Calculations on the Cl–F complex (Cl_O–F_i) in monoclinic zirconia (charge -1, spin 1/2, on the O site with 3 Zr at a mean 2.09 Å, about C1 symmetry, nucleus: O with 4 Zr at 2.12 to 2.27 Å, 2.12 Å from the atom with the most spin) with PBEsol on HSE06 geometries yield a ¹⁷O isotropic hyperfine coupling constant of 2.02 MHz, an A_dip(¹⁷O) (A∥ = A_iso + 2A_dip) of -5.48 MHz, a ¹⁷O NQCC of -0.40 MHz and a spin-up minus spin-down electron count in the atom's Voronoi cell of 0.059 electrons.
With PBEsol on HSE06 geometries, we obtain for the Ge–Zr complex (Ge_Al–Zr_Al) in alpha-alumina (space group No. 167) (charge -1, spin 1/2, about C3 symmetry, nucleus: O with 2 Al at 1.78 to 1.79 Å and 1 Zr at 2.02 Å, 2.63 Å from the atom with the most spin, mean of 3 alike) a ¹⁷O isotropic hyperfine coupling constant of 0.26 MHz, an A_dip(¹⁷O) (A∥ = A_iso + 2A_dip) of -2.88 MHz, a ¹⁷O NQCC of -3.36 MHz and a spin-up minus spin-down electron count in the atom's Voronoi cell of 0.022 electrons.
With PBEsol on HSE06 geometries, we obtain for the Sn–Y complex (Sn_Hf–Y_Hf) in monoclinic hafnium oxide (charge +1, spin 1, about C1 symmetry, nucleus: O with 1 Sn at 2.01 Å, 1 Hf at 2.10 Å, 1 O at 2.25 Å and 1 Y at 2.38 Å, 3.02 Å from the atom with the most spin) a ¹⁷O isotropic hyperfine coupling constant of -12.9 MHz, an A_dip(¹⁷O) (A∥ = A_iso + 2A_dip) of -24.3 MHz, a ¹⁷O NQCC of 5.48 MHz and a spin-up minus spin-down electron count in the atom's Voronoi cell of 0.344 electrons.